Ag<sub>4</sub>NiPtSe<sub>4</sub> (space group Cm) by PBEsol => calculated band gap 0.0 eV
C<sub>18</sub>H<sub>16</sub>N<sub>4</sub>O<sub>2</sub> (space group P-1), pressure: 6 GPa by DD-RSH-CAM => calculated band gap 3.1 eV
PbSi<sub>3</sub>Sn<sub>4</sub> (space group Amm2), constrained to the Sn<sub>4</sub>GeSi<sub>3</sub> lattice by HSE06 => calculated band gap 0.0 eV
NiPt<sub>2</sub>Zr<sub>3</sub> (space group P2<sub>1</sub>/m) by HSE06 => calculated band gap 0.0 eV
Hg<sub>5</sub>S<sub>2</sub>Se<sub>2</sub>Te (space group C2/m), constrained to the Pb<sub>5</sub>S<sub>2</sub>Se<sub>2</sub>Te lattice by SOGGA (remark: doubtful: a control may not isolate what it is meant to, or may not be quite as described) => calculated band gap 0.0 eV
CaPb<sub>2</sub>SrTe<sub>4</sub> (space group P2/m) by GW (G0W0@HSE06) => calculated band gap 2.3 eV
NbSe<sub>4</sub>Sn<sub>2</sub>Te<sub>2</sub> (space group P3m1) by rev-vdW-DF2 => calculated band gap 0.0 eV
Ag3CuSe2 (space group R32), -1.5% biaxial strain in the (11-20) plane, other dimensions held by HSE03 => calculated band gap 0.3 eV
Al<sub>3</sub>As<sub>2</sub>CuS<sub>2</sub> (space group P-4m2) by HSE06 => calculated band gap 2.3 eV
CaO<sub>4</sub>Pb<sub>3</sub> (space group Cmmm) by PBE0 => calculated band gap 0.8 eV
HfPd9Ga2 (space group P4/mmm) by HSE06 => calculated band gap 0.0 eV
In<sub>3</sub>NaSb<sub>2</sub>Te<sub>2</sub> (space group P-4m2) by r²SCAN => calculated band gap 0.5 eV
ScPd2Ga4 (space group R-3m), -2% uniaxial strain along [11-20] by HSE12s => calculated band gap 0.0 eV
Ta4AuC2Sb (space group P-6m2) by optB88-vdW => calculated band gap 0.0 eV
Al<sub>2</sub>Ir<sub>3</sub>Ta (space group P4/mmm), pressure: 10 GPa by HSE06 => calculated band gap 0.0 eV
CaCu5-type LaCo5 (space group P6/mmm) by PBEsol => calculated band gap 0.0 eV